Simulation summary

GeSiCSn in P3m1, (11-20) surface, 7.5 Å film by DFT-PBE → electron affinity 4.39 eV
rock-salt AgCl in Fm-3m, (001) surface, 16.3 Å film by DFT-PBEsol → electron affinity 4.55 eV; vs measured: AgCl (Fm-3m): electron affinity = 3 eV
rhombohedral BiSbSeTe2 in R3m, 2D slab, 2 layers by DFT (LDA) (remark: doubtful) → electron affinity 4.80 eV
MgZn2O3 in Cmc21, (100) surface, 9.7 Å film by WC → electron affinity 4.37 eV
Cd4HgS5 in I-4m2, (100) surface, 6.3 Å film by LAK → electron affinity 4.25 eV
monoclinic SnGeSSe in Pm, 2D slab, 2 layers by DFT-HSE06 (remark: doubtful) → electron affinity 3.23 eV
orthorhombic K4HfCS6(010) surface in Imm2, 5.7 Å film by HSE06@PBE → electron affinity 1.76 eV
orthorhombic AgTaS3(001) surface in Pnma, 18.4 Å film by HSE06@PBE → electron affinity 4.86 eV